crystal, symmetry, system, theory, remark, "energy relative to the lowest-energy RPBE site, with Br beside 6 Ni neighbors and host Ni displaced from lattice sites, ZPE excluded [eV]"
Ni, Fm-3m, "bromine interstitial (Br_i), FM, other low-energy site, Br–Ni CN = 7, distance to nearest ideal Ni site = 1.52 Å", RPBE, "not checked against measurements; the small cell strains the interstitial, raising its energy", 0.06